Calculated properties

amorphous InGaZnO4 with a low mass density of 4.75 g cm⁻³, In atom (with a share of the trapped electrons; neighbours O at 2.14, 2.16, 2.18, 2.33 and 2.41 Å; nearest metal In at 2.97 Å; 2.78 Å from the defect) at interstitial H (charge -1; as a hydroxyl; nearest metals Zn at 2.5 Å, In at 2.8 Å, Ga at 2.9 Å, In at 2.9 Å and Ga at 3.5 Å) by DFT-r2SCAN (remark: a learned potential made the glass; it may ionize in a larger cell; metals trap two of the electrons, and in HSE06 such forms are almost never as stable as charge +1; includes a lasting rearrangement of the glass) => gain of s electrons in the atom's sphere (relative to the same atom without the defect) 0.08
gas-phase dissociative ionization e⁻ + Sn(allyl)Cl3 → SnCl3⁺ + allyl + 2 e⁻ by ωB97M-V//ωB97X-D3(BJ) (remark: not checked against measurements) => thermochemical threshold energy at 0 K 10.91 eV